monoclinic NaAgCd₂In₂S₆ (Pc), superlattice with 2/2 periodicity; HSE; average distance from Ag to its 4 nearest neighbors 2.598 Å; average distance from Na to its 4 nearest neighbors 2.699 Å